Calculated properties

| crystal | system | functional | remark | integrated absorption intensity A gained per cell, as for one IR line of equal height [km/mol] |
|---|---|---|---|---|
| amorphous SiO2 with 4.1 OH per nm² | gain peak (mostly the antisymmetric Si-O stretch of O bonded to two Si) in the infrared difference spectrum (after less before, reacting groups only, field normal to the surface, 20 cm-1 line width) of the step O-H* + Si(nPr)(OMe)3 → O-Si(nPr)(OMe)2* + MeOH, 1.5 nm² cell | r2SCAN+rVV10 | not checked against measurements; one small patch, and a learned potential made the glass; the product may have lower forms | 160 |